LDA run on rock-salt YS, Cl substituting for S (Cl_S), 1 in 16 finished: DOS near E_F (about ±0.4 eV) = 0.436 states/eV per atom
HSE06 run on Ag5 Sn1 (R32) finished: DOS near E_F (about ±0.4 eV) = 0.243 states/eV per atom
PBEsol run on As1 C2 Si1 Ti4 (P-6m2) finished: DOS near E_F (about ±0.4 eV) = 0.455 states/eV per atom
PBEsol run on Au1 Sb1 (P2_1/m) finished: DOS near E_F (about ±0.4 eV) = 0.415 states/eV per atom
LAK run on Ag3 Mg4 (R-3), neutral Mg-site vacancy (V_Mg) (next to 6 Ag and 8 Mg), 28-atom cell finished: DOS near E_F (about ±0.4 eV) = 0.299 states/eV per atom
BEEF-vdW run on Ga2 In4 La1 Pd1 (P4/mmm), neutral interstitial C atom (C_i), 32-atom cell finished: DOS near E_F (about ±0.4 eV) = 0.357 states/eV per atom
BLYP run on C2 Ta1 Zr1 (P3m1) finished: DOS near E_F (about ±0.4 eV) = 0.272 states/eV per atom
WC run on Ta4Nb4AsP7 (Cm), Mo substituting for Ta (site 2 of 4), 1 in 8 finished: DOS near E_F (about ±0.4 eV) = 0.271 states/eV per atom
MGGAC run on P5 Sc1 Y4 (I4/m) finished: DOS near E_F (about ±0.4 eV) = 0.056 states/eV per atom
PBEsol run on VTaCSe2, sheet finished: DOS near E_F (about ±0.4 eV) = 0.265 states/eV per atom
rMS-RPBEl run on In1 La2 Si2 (P4/mbm), neutral antisite La on the In sublattice (La_In), 30-atom cell finished: DOS near E_F (about ±0.4 eV) = 0.496 states/eV per atom
r2SCAN run on C4 Mo1 Si2 Ta1 (P3m1), W substituting for Mo (W_Mo), 1 in 4 finished: DOS near E_F (about ±0.4 eV) = 0.331 states/eV per atom
r2SCAN run on SrScPt2In (I-4m2), neutral Sc vacancy, 25-atom cell finished: DOS near E_F (about ±0.4 eV) = 0.574 states/eV per atom
BEEF-vdW run on alpha-Sn, Zn substitutional (Zn_Sn), 1 in 32 (remark: doubtful) finished: DOS near E_F (about ±0.4 eV) = 0.286 states/eV per atom
r2SCAN run on Al2 Co1 Cu3 Hf2 (P3m1), neutral Cu-site vacancy (V_Cu) (next to 3 Al, 1 Co, 3 Cu and 4 Hf), 32-atom cell finished: DOS near E_F (about ±0.4 eV) = 0.516 states/eV per atom
r²SCAN+SOC run on Ni5Ge3 (P63/mcm), Sb substituting for Ge, 1 in 12 finished: DOS near E_F (about ±0.4 eV) = 0.403 states/eV per atom
r²SCAN+SOC run on Pd1 Rh2 (P-3m1), Zn substituting for Pd (Zn_Pd), 1 in 9 finished: DOS near E_F (about ±0.4 eV) = 1.413 states/eV per atom
rev-vdW-DF2 run on Ta3V2CN4 (P-6m2), neutral N vacancy (next to 6 Ta), 40-atom cell finished: DOS near E_F (about ±0.4 eV) = 0.369 states/eV per atom
rev-vdW-DF2 run on Hf8C3N4 (C2/m), Ge substituting for C (site 1 of 2), 1 in 6 finished: DOS near E_F (about ±0.4 eV) = 0.260 states/eV per atom
HSE06 run on hcp Ag, Li substitutional (Li_Ag), 1 in 36 finished: DOS near E_F (about ±0.4 eV) = 0.239 states/eV per atom
vdW-DF3-opt1 run on Ti6RhCu (Fmmm) finished: DOS near E_F (about ±0.4 eV) = 1.056 states/eV per atom
r2SCAN run on Pd7PtGe4Si4 (Cm), far pair finished: DOS near E_F (about ±0.4 eV) = 0.249 states/eV per atom, pair binding energy (negative = bound) = -0.077 eV
r2SCAN run on Bi2 Pd1 Sn3 Sr3 (P31m), neutral Sr-site vacancy (V_Sr), 27-atom cell finished: DOS near E_F (about ±0.4 eV) = 0.423 states/eV per atom
PBEsol run on rock-salt YP, Te substituting for P (Te_P), 1 in 16 finished: DOS near E_F (about ±0.4 eV) = 0.133 states/eV per atom
SG4 run on Ba3 Bi4 O12 (Im-3) finished: DOS near E_F (about ±0.4 eV) = 0.086 states/eV per atom
HSE06 run on Cu3 Mn1 Ni1 Pd4 (Fmm2) finished: DOS near E_F (about ±0.4 eV) = 0.247 states/eV per atom, spin polarization around the Fermi energy = -11.55 %, maximum spin magnetic moment on a single atom = 4.227 μB
HSE06 run on Ag1 Ir1 Sc1 Zr1 (F-43m), neutral antisite Sc on the Ag sublattice (Sc_Ag), 32-atom cell finished: DOS near E_F (about ±0.4 eV) = 0.615 states/eV per atom
r²SCAN+rVV10 run on Au2 Cu3 Pt2 (P-1), In substituting for Au (In_Au), 1 in 8 finished: DOS near E_F (about ±0.4 eV) = 0.388 states/eV per atom
r2SCAN run on MgYAlGe2 (P3m1), Li substituting for Mg, 11.1% Li finished: DOS near E_F (about ±0.4 eV) = 0.133 states/eV per atom
HSE06 run on CaLa3Se4 (Pm-3m), neutral La-on-Ca antisite, 32-atom cell finished: DOS near E_F (about ±0.4 eV) = 0.434 states/eV per atom
HSE06 run on Al6 Ba1 Pt4 (P-6m2) finished: DOS near E_F (about ±0.4 eV) = 0.294 states/eV per atom
HISS run on Mg15 Y1 (P-6m2), In substituting for Mg (In_Mg) (site 5 of 5), 1 in 30 finished: DOS near E_F (about ±0.4 eV) = 0.382 states/eV per atom